DFT results

AIS (AgInS2) [R-3m, No. 166] by HSEsol => magnetization M 0.0 μB/atom
Li7CdMn6Se7Br7 [P3] by r²SCAN+U+rVV10 => magnetization M 0.0 μB/atom